Simulation summary

At the rVV10 level, ordered W0.5Mo0.5Te1.25S0.25Se0.5 [Cm] (+1.2% biaxial strain in the (100) plane) shows a calculated minimum direct energy gap of 0.786 eV.